{"compound": "originally bare cubic-phase TaN(100) in which 10.4 N per nm² were replaced by 2 O apiece", "system": "in-plane supercell area: 0.77 nm2", "method": "r2SCAN+rVV10", "remark": "a rebuilt layer, which a real surface needn't reach; from a provisional projection; r2SCAN+rVV10's magnetism here may be an artefact; the slab may be too thin; the starting surface has a lower form", "mean O-Ta ICOHP (added O bonded to 2 Ta) [eV]": -6.99, "mean O-Ta bond order ICOBI (added O bonded to 2 Ta)": 0.91}